First-principles data

Formula; Symmetry; Case; Method; Remark; Formation energy [eV/atom]; experiment
monoclinic MgCdZn2O4; Cm; -; r2SCAN meta-GGA; doubtful: it includes the strain energy of another functional's geometry; -1.83; -
monoclinic PtCu3Sn4; P2/m; -; DFT-LDA; -; -0.12; -
Pb2HgSeTe2; I4mm; -; DFT-LDA; doubtful: it includes the strain energy of another functional's geometry; -0.24; -
orthorhombic LiCH3O3; Pna2_1; -; PBE+D3; doubtful: it includes the strain energy of another functional's geometry; -1.29; -
orthorhombic ordered WGe0.2Si1.8; Fmm2; -; rev-vdW-DF2; doubtful: it includes the strain energy of another functional's geometry; -0.17; -
3C-SiC; -; -; r²SCAN+rVV10; doubtful: it includes the strain energy of another functional's geometry; -0.36; formation enthalpy -0.338 eV/atom (β, cubic, 298 K)
monoclinic ordered SnS1.25Se0.75; Cm; Cm-ordered, unlike-pair fraction 50%; DFT-LDA; doubtful: it includes the strain energy of another functional's geometry; -0.44; -
monoclinic Sc5InN6; C2/m; -; GGA-PBEsol; -; -1.70; -
orthorhombic Cd2GaTaAs4; Pmm2; -; DFT-LDA; -; 0.04; -
rhombohedral Li2ScVRh4; R-3m; -; GGA-PBEsol; doubtful: it includes the strain energy of another functional's geometry; -0.45; -
orthorhombic CoNi2Sn6; Immm; -; rSCAN; doubtful: it includes the strain energy of another functional's geometry; -0.09; -
CaSiO3; R-3c; -; GGA-PBEsol; -; -2.94; CaSiO3 (wollastonite, P-1): formation enthalpy -1631.5 kJ/mol (298 K, assessed for consistency with phase equilibria)
monoclinic Sc2GaAlO6; Cm; -; r²SCAN+rVV10; doubtful: it includes the strain energy of another functional's geometry; -3.22; -
tetragonal ordered Hf0.75Ti0.25O2; P-4m2; -; GGA-PBE; -; -3.25; -
Ge3SSeTe; P3m1; -; MS2; -; -0.14; -
tetragonal Co6Al2C; P4/mmm; -; MACE-MPA-0 (machine-learned potential); -; -0.23; -
orthorhombic AuPbAlAs2; Pmmm; -; PET-OMat-S (machine-learned potential); -; 0.15; -
cubic Ti3GaN4; Pm-3m; -; PET-OMat-S (machine-learned potential); -; -1.24; -
monoclinic ScCu2InO4; P2/m; -; revPBE; -; -1.64; -
HfVO4; R-3m; -; r2SCAN meta-GGA; -; -3.04; -
monoclinic Cr12B3As2P4; Pm; -; GGA-PBE; -; -0.24; -
hexagonal ZrTaInC; P-6m2; -; PET-OMat-S (machine-learned potential); -; -0.59; -
cubic CoRu3Si8; Pm-3m; -; PET-OMat-S (machine-learned potential); -; -0.32; -
NaZnGa8; C2/m; -; rVV10; doubtful: it includes the strain energy of another functional's geometry; 0.00; -
Sn2CGe; P3m1; -; r2SCAN meta-GGA; doubtful: it includes the strain energy of another functional's geometry; 0.63; -
AlTaO4; I41/a; -; GGA-PBE; -; -2.87; -
rhombohedral BiRuFe2O6; R3; -; LAK; doubtful: it includes the strain energy of another functional's geometry; -1.46; -
Cs2AgNiF6; R-3m; -; PBE+U; -; -2.35; -
hexagonal NaY3S3TeSe; P-6; -; GGA-PBEsol; -; -1.33; -
cubic Ti3VC4; Pm-3m; -; GGA-PBEsol; -; -0.80; -
TaMoSeTe3; -; sheet; PET-OMat-S (machine-learned potential); -; -0.42; -
monoclinic SbAl5PAs5; Cm; -; r²SCAN+D4; -; -0.40; -